HSE06-D3(BJ)//r2SCAN+rVV10 with a ωB97M-V cluster correction run on α-quartz SiO2(0001) with 9.7 geminal silanols per nm², etch step (*O)2SiF2 + PF3(g) → (*O)SiF3 + *OPF2 (PF3 breaking the Si-O back bond), 1.44 nm² cell (remark: not checked against measurements) finished: energy change on adsorption of the intact reactant (negative if bound) = -0.23 eV, energy change on forming the product from the separated reactants = 1.77 eV
RPBE//r2SCAN+rVV10 run on RuAl(110) with 1.0 F per nm² on its terrace, etch step *AlF2 + *F → AlF3(g) (the Al is an adatom, and takes F from the terrace), 1.00 nm² cell (remark: not checked against measurements; its electronic state is in doubt; r2SCAN+rVV10's magnetism here may be an artefact) finished: reaction energy to the separated products = 0.33 eV, E_rxn to the adsorbed product state = -0.57 eV, product desorption energy = 0.89 eV, ΔE_rxn with the product adsorbed in its lowest-energy form found = -0.57 eV, desorption energy of the gaseous product from its lowest adsorbed form found = 0.90 eV
optB88-vdW//r2SCAN+rVV10 run on bare (100) face of TiN, reaction Ru(tmm)(CO)3 → Ru(tmm)(CO)2* + CO* (Ru(tmm)(CO)3 = tricarbonyl(trimethylenemethane)ruthenium) at a full inhibitor layer of pivalic acid (bound by tBuCOOH → C5H9O2* + ½ H2; 3.9 per nm²), less one molecule per cell,, 1.78 nm² periodic slab model (remark: not checked against measurements) finished: ΔEr for forming the adsorbed products from the non-interacting reactants = 1.72 eV
DFT-r2SCAN run on In-Ga-Zn oxide (amorphous, 2:1:1 metal atomic ratio), O atom (bonded to 2 In and 1 Ga; 1.77 Å from the defect) at interstitial H (charge -1; as a hydroxyl; nearest metals In at 2.5 Å, Zn at 2.5 Å, In at 2.6 Å, In at 2.6 Å and Zn at 2.7 Å) (remark: not checked against measurements; a learned potential made the glass; metals trap two of the electrons, and in HSE06 such forms are almost never as stable as charge +1; without the cell's charged background, about 0.2 eV higher per unit of positive charge; with the core hole its sign may differ) finished: ΔEB(O 1s, initial state) with respect to the pristine-film O average = 0.31 eV, initial-state O 1s core-level binding energy shift relative to the same atom in the defect-free structure = 0.21 eV
LDA on r2SCAN+rVV10 geometries run on 180° DW on (11-20) in wurtzite-type Ga0.625Sc0.375N, armchair inversion domain boundary, single random configuration of 240 sites (remark: not checked against measurements) finished: domain-wall energy = 238 mJ/m², mean energy barrier for one-step propagation of a planar domain wall = 153 mJ/m²
PBE0-D3(BJ) run on gaseous [Sc(NHMe)3]2 finished: shortest Sc-N bond in the coordination sphere of the central atom = 1.998 angstrom, maximum Sc-N distance between the central atom and its ligands = 2.200 angstrom, intrinsic atomic orbital (IAO) charge of the central Sc atom = 1.32 e, Bader partial charge on the Sc centre = 1.99 e, central atom–central atom distance = 3.251 angstrom
LAK on r2SCAN geometries run on In-Ga-Zn oxide (amorphous, 4:2:3 metal atomic ratio), In atom (bonded to 6 O at 2.06 to 2.57 Å), no defects, quench #5 (remark: such values missed their lab check, which had only other elements; a learned potential made the glass) finished: ¹¹⁵In quadrupolar coupling constant C_Q = -189 MHz
r2SCAN+rVV10 run on a 7-layer stack of WS2 in AbA BcB CaC AbA BcB CaC AbA stacking, sites lettered from the bottom, anions in capitals (remark: not checked against measurements) finished: layer-projected weight of the valence band maximum (VBM) on layer 6 from the bottom = 40 %, layer-projected weight of the valence band maximum (VBM) on layer 7 from the bottom = 14 %, conduction band minimum at K relative to the top vacuum level = -4.316 eV, proportion of the conduction-band-edge state localised in layer 1 from the bottom = 100 %, proportion of the conduction-band-edge state localised in layer 2 from the bottom = 0.00 %, proportion of the conduction-band-edge state localised in layer 3 from the bottom = 0.00 %